crystal  system  functional  work function [eV]
NiAs₂  (111) film, about 10 Å thick, with Sb for the outermost As  LDA  4.6